Computed values

We ran PET-OMAD-S (machine-learned potential) on tetragonal Pb2ZnBeAs4 [No. 121] and found that its bulk modulus is 56 GPa.
When monoclinic Sn3HfO8 [No. 12] is calculated with PET-OMAD-S (machine-learned potential), the bulk modulus is 191 GPa.
We ran optPBE-vdW on CaAs2O6 [C2/m] and found that its bulk modulus is 42 GPa.
When tetragonal PtRh2Nb3 [No. 123] is calculated with PBEsol, the bulk modulus is 248 GPa.
When NbIr2Cu [P4/mmm] is calculated with HSE06, the bulk modulus is 279 GPa.
When monoclinic ordered Cd0.5Hg0.5Se0.75Te0.25 [No. 6] is calculated with PET-MAD-S 1.6 (machine-learned potential), the bulk modulus is 44 GPa.
We ran PET-MAD-S 1.6 (machine-learned potential) on tetragonal ordered Ta0.375Nb0.625 [No. 123] and found that its bulk modulus is 116 GPa.
When tetragonal NiMg2 [No. 140] is calculated with PBEsol, the bulk modulus is 66 GPa.
We ran PBEsol on tetragonal YSc2 [No. 139] and found that its bulk modulus is 49 GPa.
We ran PET-MAD-S 1.6 (machine-learned potential) on tetragonal ZnPd2MgBa [No. 119] and found that its bulk modulus is 59 GPa.
We ran PET-OMat-S (machine-learned potential) on rhombohedral Al3Ga4N7 [No. 160] and found that its bulk modulus is 214 GPa.
When tetragonal VZnAgS4 [No. 82] is calculated with PBEsol, the bulk modulus is 32 GPa.
When rhombohedral GaZnNiSr [No. 160] is calculated with HSE06, the bulk modulus is 54 GPa.
When hexagonal AlMo [No. 194] is calculated with PBEsol, the bulk modulus is 188 GPa.
When Ti2Bi5S12 [C2/m] is calculated with MACE-MPA-0 (machine-learned potential), the bulk modulus is 47 GPa.
When IrPt4 [I4/m] is calculated with PBEsol, the bulk modulus is 307 GPa.
We ran PBEsol on Sr3PbS4 [Pm-3m] and found that its bulk modulus is 55 GPa.
When cubic ordered Mg0.25Cd0.75S [No. 215] is calculated with PET-OMAD-S (machine-learned potential), the bulk modulus is 59 GPa.
When trigonal Cu2PbSrSb2 [No. 164] is calculated with PBEsol, the bulk modulus is 58 GPa.
We ran PBEsol on monoclinic Sr2As2O2Te2Se [No. 12] and found that its bulk modulus is 42 GPa.
When orthorhombic TiVHf2N4 [No. 25] is calculated with SevenNet-0 (machine-learned potential), the bulk modulus is 271 GPa.
We ran HSE12s on rhombohedral Bi2ZrCa [No. 166] and found that its bulk modulus is 53 GPa.
When rhombohedral ordered BaMg1.5Zn0.5 [No. 166] is calculated with HSEsol, the bulk modulus is 24 GPa.
We ran PET-MAD-S 1.6 (machine-learned potential) on YTi2N3 [I4/mmm] and found that its bulk modulus is 200 GPa.
When tetragonal Mg4CsP2As [No. 123] is calculated with PBEsol, the bulk modulus is 30 GPa.
We ran PBEsol on TaNbN [P-3m1] and found that its bulk modulus is 269 GPa.
We ran SevenNet-0+D3(BJ) (machine-learned potential) on trigonal ordered Cs0.5Na0.5AgTe [No. 164] and found that its bulk modulus is 25 GPa.
When hexagonal CuNiCaSi [No. 186] is calculated with PBEsol, the bulk modulus is 82 GPa.
We ran r2SCAN on orthorhombic Al3Ag [No. 47] and found that its bulk modulus is 95 GPa.
We ran PBEsol on orthorhombic SnHfBa4O8 [No. 65] and found that its bulk modulus is 116 GPa.
When Ga4GeSb2Te [I-42m] is calculated with MACE-MPA-0 (machine-learned potential), the bulk modulus is 48 GPa.
We ran SevenNet-0 (machine-learned potential) on orthorhombic Pt2Hf [No. 63] and found that its bulk modulus is 186 GPa.